Q: What does PBEsol ΔSCF on r²SCAN+rVV10 geometries give for a C atom (in CO; bonded to O, and to Ti of the surface) of reacted CoCp(CO)2 (split into C5H5Co (on Si and Ti), CO (on Ti) and CO (on Si and Ti)) on pristine C54 TiSi<sub>2</sub>(001) (areal coverage of 0.64 per square nanometer) (remark: its lab check passed, but had no case like this; the thin slab distorts; the surface is metastable, as it has a lower form; other products may be lower)?
A: The C 1s BE (vs. E<sub>F</sub>, one-point calibration to experiment) is 285.46 eV.